First-principles data

Crystal  Symmetry  Theory  Remark  Result
film of ZnGeN$_2$ (100) on MgCN$_2$ (01-12)  -  r2SCAN+rVV10 with HSE06 band edges  -  ΔE$_v$ (ZnGeN$_2$ relative to MgCN$_2$) 0.425 eV; ΔE$_c$ (ZnGeN$_2$ relative to MgCN$_2$) -1.34 eV
C4 Ta1 V5  C2/m, No. 12  r2SCAN meta-GGA  -  E$_f$ -0.53 eV/atom
NaF (100) on top of YNiBi (100)  -  r2SCAN+rVV10  -  work of interfacial separation 0.389 J/m2; shortest distance across the interface 2.48 Å; interface dipole potential -2.57 eV
film of KI (100) on K$_2$PdCl$_4$ (001)  -  r2SCAN+rVV10 with HSE06 band edges  -  ΔE$_v$ (KI relative to K$_2$PdCl$_4$) 1.59 eV; ΔE$_c$ (KI relative to K$_2$PdCl$_4$) 3.26 eV
Fm-3m NaBr(100) on I4mm Pb2ZrTiO6(110) [perovskite (100)]  -  r2SCAN+rVV10  -  work of interfacial separation 0.961 J/m2; shortest distance across the interface 2.59 Å; interface dipole potential 1.16 eV
I41/amd YSi2(001) on F-43m ZnSe(100)  -  r2SCAN+rVV10  this method failed a lab check: work of separation  work of interfacial separation 1.43 J/m2
Fm-3m Ag(111) on P63/mmc BN(0001)  -  r2SCAN+rVV10  -  shortest distance across the interface 3.36 Å; interface dipole potential 0.904 eV
AuSn (0001) on top of CdF$_2$ (111)  -  r2SCAN+rVV10  -  shortest distance across the interface 2.44 Å; interface dipole potential -0.227 eV
TaSi$_2$ (0001) on top of InSe (0001) (P-6m2)  -  r2SCAN+rVV10  -  shortest distance across the interface 2.54 Å; interface dipole potential -0.213 eV
Ta (110) on top of AlGaN$_2$ (100) [wurtzite (11-20)], fit 2  -  r2SCAN+rVV10  -  shortest distance across the interface 2.07 Å; interface dipole potential 0.873 eV
Fm-3m Au(111) on Fd-3m Bi2Sn2O7(110)  -  r2SCAN+rVV10  -  shortest distance across the interface 2.21 Å; interface dipole potential 0.440 eV
Fm-3m Pt(111) on P21/c MoO2(10-1)  -  r2SCAN+rVV10  -  work of interfacial separation 2.02 J/m2; shortest distance across the interface 2.01 Å; contact potential difference Φ(Pt) − Φ(MoO$_2$) 1.03 eV
interface of CdSe with MgSe (substrate: Zn$_{0.375}$Cd$_{0.625}$Se(001))  -  HSE06 + spin-orbit coupling  -  ΔE$_c$ (MgSe relative to CdSe) 1.29 eV; ΔE$_v$ (CdSe relative to MgSe) 0.894 eV; calculated band gap E$_g$ of CdSe 1.33 eV; calculated band gap E$_g$ of MgSe 3.52 eV
Hf3 Li1 Re2  P4/nmm, No. 129  r2SCAN meta-GGA  -  bulk modulus 160 GPa
W$_5$Si$_3$ (110) on top of Mo$_5$Si$_3$ (110)  -  r2SCAN+rVV10  -  work of interfacial separation 5.61 J/m2; shortest distance across the interface 2.51 Å; contact potential difference Φ(W$_5$Si$_3$) − Φ(Mo$_5$Si$_3$) -0.184 eV
Fm-3m Yb(110) on Fm-3m SrO(100), fit 2  -  r2SCAN+rVV10  -  shortest distance across the interface 2.28 Å; interface dipole potential 2.52 eV
TiRe (110) on an AlN (11-20) substrate  -  r2SCAN+rVV10 with HSE06 band edges  this method failed a lab check: a barrier's change between two metals on one substrate  electron barrier height 2.67 eV; hole barrier height 2.97 eV
Fe (110)/Al$_2$O$_3$ (01−12) (corundum type) interface  -  r2SCAN+rVV10 with HSE06 band edges  -  electron barrier height 3.89 eV
cubic GaN (111)A on top of rhombohedral MoS$_2$ (0001)  -  r2SCAN+rVV10  -  work of interfacial separation 0.603 J/m2; shortest distance across the interface 1.59 Å; interface dipole potential -0.166 eV
Mo$_2$C on a GaP (110) substrate  -  r2SCAN meta-GGA  -  interfacial energy γ 1.24 J/m2
film of Rb$_2$PbCl$_6$ (110) on cubic CdSe (110)  -  r2SCAN+rVV10 with HSE06 band edges  -  ΔE$_v$ (Rb$_2$PbCl$_6$ relative to CdSe) -2.10 eV; ΔE$_c$ (Rb$_2$PbCl$_6$ relative to CdSe) -1.22 eV
body-centered cubic W (110) on top of TiH$_2$ (101), fit 2  -  r2SCAN+rVV10  -  work of interfacial separation 3.74 J/m2; shortest distance across the interface 1.88 Å; contact potential difference Φ(W) − Φ(TiH$_2$) 0.821 eV
Fm-3m LiF(100) on P-3m1 MgBr2(0001)  -  r2SCAN+rVV10  -  work of interfacial separation 0.194 J/m2; shortest distance across the interface 3.25 Å; interface dipole potential -0.0279 eV
PtRu on amorphous SiO2  -  r2SCAN meta-GGA  a learned potential made the glass  metal gate effective work function 4.92 eV; workfunction of the detached gate metal 5.16 eV; unrelaxed W$_{ad}$ 0.441 J/m2
film of ZnSe (110) on Bi$_2$Al$_4$O$_9$ (100), fit 2  -  r2SCAN+rVV10 with HSE06 band edges  -  ΔE$_v$ (ZnSe relative to Bi$_2$Al$_4$O$_9$) 1.56 eV; ΔE$_c$ (ZnSe relative to Bi$_2$Al$_4$O$_9$) 0.0412 eV
Fe (110) on a CdCl$_2$ (0001) substrate, fit 2  -  r2SCAN+rVV10 with HSE06 band edges  this method failed a lab check: a barrier's change between two metals on one substrate  electron barrier height 0.693 eV; hole barrier height 4.17 eV
film of CaHI (001) on Ba$_3$P$_2$O$_8$ (0001)  -  r2SCAN+rVV10 with HSE06 band edges  -  ΔE$_v$ (CaHI relative to Ba$_3$P$_2$O$_8$) -0.974 eV; ΔE$_c$ (CaHI relative to Ba$_3$P$_2$O$_8$) -4.12 eV
Fd-3m CoAl2O4(100) on C2/m Al2O3(100)  -  r2SCAN+rVV10 with HSE06 band edges  -  ΔE$_v$ (CoAl$_2$O$_4$ relative to Al$_2$O$_3$) -0.657 eV; ΔE$_c$ (CoAl$_2$O$_4$ relative to Al$_2$O$_3$) -2.21 eV
TiS$_2$ (0001) on top of PbS (100)  -  r2SCAN+rVV10  -  work of interfacial separation 0.466 J/m2; shortest distance across the interface 3.25 Å; interface dipole potential 1.37 eV
cubic antiperovskite Mg$_3$PN  -  r2SCAN meta-GGA  -  energy released on reaction with solid magnesium 0.00 eV per Mg atom; first-step mass gain due to Mg uptake 0.0 %
Fm-3m LiF(100) on P42/mnm MgF2(110)  -  r2SCAN+rVV10 with HSE06 band edges  -  ΔE$_v$ (LiF relative to MgF$_2$) -0.163 eV; ΔE$_c$ (LiF relative to MgF$_2$) 2.05 eV
Pm-3m ScPd3(110) on F-43m GaN(110)  -  r2SCAN+rVV10 with HSE06 band edges  this method failed a lab check: a barrier's change between two metals on one substrate  electron barrier height 1.02 eV; hole barrier height 1.98 eV